Task: estimate the vdW-DF result for Ca5B3O9F [Cm] (+6.75% shear strain between [100] and [010]).
Answer: average electron effective mass 0.60 m0

Task: estimate the DFT (PBEsol) result for PtN2 [#205] (uniaxial [001] strain of +1%) (remark: doubtful).
Answer: average electron effective mass 0.69 m0

Task: estimate the HSE06+D3(BJ) result for CI3F [Pnma] (at 3 GPa) (remark: doubtful).
Answer: average electron effective mass 1.39 m0

Task: estimate the r2SCAN meta-GGA result for AgLaCaS2Se [#63].
Answer: average electron effective mass 1.00 m0

Q: What does r2SCAN meta-GGA give for Al3Ga4P4As3 [#44]?
A: The average electron effective mass is 0.39 m0.

Q: What does r2SCAN meta-GGA give for BiK5O5 [#12]?
A: The average electron effective mass is 0.54 m0.

Q: What does HSE06 hybrid DFT give for K4Cs2I5Br [#38]?
A: The average electron effective mass is 0.37 m0.

Q: What does DFT (PBEsol) give for SrS [#221] (under 3 GPa)?
A: The average electron effective mass is 0.31 m0.